Crystal & Symmetry & Case & Theory & Remark & Result \\
\hline
HfZrO4 & Pc & W on Hf's site next to interstitial H, an ordered alloy, in its lowest form at each charge & DFT-HSE06 & the supercell may bias an open shell's anisotropy; not checked against measurements & formation energy sensitivity to equibiaxial tensile strain in the (001) plane for the defect with charge 0, ∂E_form/∂ε 5 meV/%; strain coefficient of the formation energy for uniaxial stress along [100], tension positive, charge state q = 0 16 meV/% \\
free-standing HfO2 slab (parent phase: polar orthorhombic Pca21, orientation: (001), cation layers: 6) & - & polar axis [001], adsorbates: Cl⁻ (positive face) and H⁺ (negative face), 1 each per 26 Å² & HSE06 on r2SCAN+rVV10 geometries & not checked against measurements; rough, as the bare film leaves this phase & formation energy per pair of surface charges from the clean film and HCl (negative when energetically favoured) -0.672 eV \\
NH2 adsorbed on a (0001) ruthenium surface already carrying 1.3 ethylcyclopentadienyl ligands per square nanometer & - & 1.59 nm² surface supercell & rev-vdW-DF2 & - & minimum bond length from adsorbed-species nitrogen to surface ruthenium 2.11 angstrom; adsorbate N–H bond length 1.02 angstrom \\
Mo-doped SnO2 (P42/mnm, 4.17% of Sn sites substituted, 1.1×10²¹ cm⁻³) & - & periodic array of neutral dopants, at the undoped r2SCAN lattice, site symmetry mmm & DFT-r2SCAN & not checked against measurements & mean NN distance d_NN of Mo 2.031 angstrom; shortest distance from Mo to an atom in its first coordination shell 2.004 angstrom; maximum nearest-neighbor (NN) distance d_max of Mo 2.044 angstrom; displacement of the Mo atom from its ideal lattice site 0.00 angstrom; net magnetic moment per dopant 1.93 Bohr magnetons; average bond length of the replaced host atom before doping 2.064 angstrom \\
neutral Be atom interacting with a neutral Cs atom in vacuum & - & lowest electronic state found, relative to the separated-atom limit & scalar-relativistic PBE0 & not checked against measurements & two-body interaction energy at 1.5 Å separation 10.65 eV; two-body interaction energy at 1.6 Å separation 7.732 eV; two-body interaction energy at 1.8 Å separation 4.425 eV; two-body interaction energy at 2 Å separation 2.905 eV; two-body interaction energy at 2.2 Å separation 1.756 eV; two-body interaction energy at 2.4 Å separation 0.963 eV \\
gas-phase reaction Cr(CO)5(PH3) → Cr(CO)5 + PH3 & - & - & ωB97M(2)//PBE0-D3(BJ) & this method missed its lab check & ΔH_diss(298 K) of the bond 169.7 kJ/mol \\
α-cristobalite SiO2(101) with 4.9 single silanols per nm² & - & reaction O-SiMe2(NMe2)* + H2O → O-SiMe2(OH)* + HNMe2 (co-reactant's ligand exchange; following O-H* + SiMe2(NMe2)2 → O-SiMe2(NMe2)* + HNMe2; the grafted Si is bonded to one O of the surface), 1.63 nm² cell & RPBE//r2SCAN+rVV10 & r2SCAN+rVV10 missed its lab check on barriers; a higher saddle may lie on the way & forward reaction barrier from the adsorbed state 1.06 eV; transition-state energy relative to the separated reactants 0.71 eV; reverse reaction barrier relative to the adsorbed product state 1.00 eV \\
amorphous Al2O3 with 7.2 OH per 100 Å² of surface & - & dicarbonyl(methylcyclopentadienyl)(nitrosyl)molybdenum adsorbed on a full inhibitor layer of bis(dimethylamino)dimethylsilane (bound by SiMe2(NMe2)2 + H* → SiC4H12N* + C2H7N; 1.8 per nm²), 1.11 nm² surface unit cell & ωB97M-V//r2SCAN+rVV10 & not checked against measurements; one patch of a glass that a learned potential made; the slab has a lower form & molecular adsorption energy, E(surface + molecule) − E(surface) − E(molecule) -0.71 eV \\
fcc Rh(111) with a N coverage of 8.0 atoms/nm², randomly deposited and annealed & - & mean over 2 configurations, 100 Å² surface unit cell & DFT-r2SCAN & - & mean Rh-N nearest-neighbour distance for bonds between added atoms and the substrate 1.89 angstrom \\
diamond cubic Si & - & complex formed by a substitutional carbon dopant and a substitutional gold dopant (CSi–AuSi), charge -1, spin 1, about C3v symmetry, nucleus: Si with 4 Si at 2.36 Å, 6.22 Å from the atom with the most spin, mean of 3 alike & DFT-HSE06 & - & net unpaired spin inside the atomic Voronoi polyhedron 0.017 electrons; integrated s spin density inside the atomic PAW sphere 0.002 electrons; spin-up minus spin-down p occupation in the atom's PAW sphere 0.007 electrons \\
one Cl atom replacing one O atom in amorphous In-Ga-Zn oxide (In:Ga:Zn atomic ratio 2:1:1) & - & at an O site with original In–O bond lengths of 2.10, 2.17, 2.19 and 2.38 Å & DFT-HSE06 & a learned potential made the glass; not checked against measurements; one site in one model & O vacancy filling energy relative to ½Cl2 (q = 0 empty, q = +1 filled, E_F at the CBM, negative if exothermic) -1.71 eV; O vacancy filling energy relative to ½Cl2 (q = +2 empty, q = +1 filled, E_F at the CBM, negative if exothermic) -2.43 eV \\
N on O's site in amorphous InGaZnO4 & - & at an O site originally bonded to Ga at 1.90 Å, Zn at 2.13 Å, In at 2.18 Å, In at 2.25 Å, Fermi level at the conduction band minimum, against ½N2 and ½O2 & HISS & a learned potential made the glass; not checked against measurements, and a related check on crystals missed; a single hole may be bound too weakly; one site in one model & formation energy of the defect in the 0 charge state 4.97 eV \\